Calculated properties

When CuAu-ordered GaAlAs₂ is calculated with PBEsol (remark: without LO-TO splitting), the ω_max(Γ) is 367 1/cm.